DFT results

With r2SCAN, we obtain for trigonal C2Cu2N2OSe [P3m1, no. 156] a cell volume per atom of 17.1 Å^3/atom.